{"formula": "LiSi2As3", "sg": "Imm2", "xc": "r2SCAN meta-GGA", "atomic volume [Å3/atom]": 21.5}
{"formula": "ZrGeS3Se", "sg": "Cmc2_1", "xc": "DFT-LDA", "atomic volume [Å3/atom]": 20.7}